1. bare Cu(111) against SiOCH (modelled by methylated amorphous SiO2 with 2.8 Si-CH3 and 1.4 OH per nm²), initial uptake of tricarbonyl(2,3-dimethylbutadiene)ruthenium after the inhibitor 3-hexyne (100 Pa; a full layer wherever it stays), precursor at 10 Pa: transition-state theory on r2SCAN+rVV10 (no better than guessing on published processes) (remark: this method missed its lab check on sticking probabilities; first steps on ideal surfaces, not a film's selectivity; one patch of a glass that a learned potential made; the limits are for a further step that takes 1 s or no time; the slab may have a lower form; this approach missed its lab check on selectivity; uptake on Cu(111) may be too low; uptake on SiOCH may be too low) lower limit of log10 r_uptake(Cu(111)) − log10 r_uptake(SiOCH) at 250 °C -11.3, lower limit of log10 r_uptake(Cu(111)) − log10 r_uptake(SiOCH) at 350 °C -11.7, upper limit of log10 of the uptake rate on Cu(111) over that on SiOCH at 250 °C -7.2, upper limit of log10 of the uptake rate on Cu(111) over that on SiOCH at 350 °C -4.9